Computed values

* TaN [P-6m2], magnesium hopping between interstitial positions: r2SCAN m_Mg, lowest-energy state 0 μB, defect relaxation volume in the ground state 14.7 Å^3, nearest magnesium-nitrogen separation in the lowest-energy state 1.84 angstrom, nearest magnesium-tantalum separation in the lowest-energy state 2.37 angstrom
* Ta2AlC [P6_3/mmc], magnesium-on-aluminum substitution: r2SCAN local magnetic moment on Mg 0 μB, V_rel 3.7 Å^3, shortest Mg-Ta interatomic distance 2.88 angstrom, shortest Mg-Al interatomic distance 3.05 angstrom
* Mg-for-Cu substitution in amorphous Cu50Zr50, site average: r2SCAN (remark: a learned potential made the glass) magnetic moment of Mg 0 μB, distance between Mg and the closest atom 2.50 angstrom